Calculated properties

Task: estimate the PBEsol on r²SCAN geometries result for Y substituting for Si (Y_Si) in iridium monosilicide (IrSi) (space group Pnma) (chemical-potential range limited by precipitation of the pure elements or by vacancies forming spontaneously, without other compounds as competing phases) (remark: not checked against measurements).
Answer: Y impurity formation energy in the Ir-rich limit, referenced to bulk Y 0.42 eV and Y impurity formation energy in the Si-rich limit, referenced to bulk Y 1.88 eV